Computed values

r²SCAN+U predicts that Mg3NiO4 in Cmmm has a Mg-projected mean phonon frequency of 351 cm-1, a Ni-projected mean phonon frequency of 230 cm-1 and an O-projected mean phonon frequency of 446 cm-1.
DFT-r2SCAN predicts that Sr3Al2MoO9 in P-3m1 has a Sr-projected mean phonon frequency of 142 cm-1, an Al-projected mean phonon frequency of 400 cm-1, a Mo-projected mean phonon frequency of 288 cm-1 and an O-projected mean phonon frequency of 438 cm-1.
r²SCAN+rVV10 gives Cd(CH4N2S)2(SCN)2 (bis(thiourea) cadmium thiocyanate) in P-1 a Cd-projected mean phonon frequency of 95 cm-1, a C-projected mean phonon frequency of 829 cm-1, a N-projected mean phonon frequency of 621 cm-1, a H-projected mean phonon frequency of 1687 cm-1 and a S-projected mean phonon frequency of 240 cm-1.
r²SCAN+rVV10 predicts that Ga3AlSb4 in P-43m has a Ga-projected mean phonon frequency of 163 cm-1, an Al-projected mean phonon frequency of 283 cm-1 and a Sb-projected mean phonon frequency of 128 cm-1.
DFT-r2SCAN predicts that Ba2(BO3)Br in P-3m1 has a Ba-projected mean phonon frequency of 102 cm-1, a B-projected mean phonon frequency of 875 cm-1, an O-projected mean phonon frequency of 431 cm-1 and a Br-projected mean phonon frequency of 87 cm-1.
DFT-r2SCAN gives NdTeF in P4/nmm a Nd-projected mean phonon frequency of 111 cm-1, a Te-projected mean phonon frequency of 111 cm-1 and a F-projected mean phonon frequency of 223 cm-1.
DFT-r2SCAN predicts that Ba3V2O3S4 in P6_3 has a Ba-projected mean phonon frequency of 88 cm-1, a V-projected mean phonon frequency of 299 cm-1, an O-projected mean phonon frequency of 407 cm-1 and a S-projected mean phonon frequency of 215 cm-1.
DFT-r2SCAN gives CuMnIn4S8 in R3m a Cu-projected mean phonon frequency of 107 cm-1, a Mn-projected mean phonon frequency of 165 cm-1, an In-projected mean phonon frequency of 119 cm-1 and a S-projected mean phonon frequency of 238 cm-1.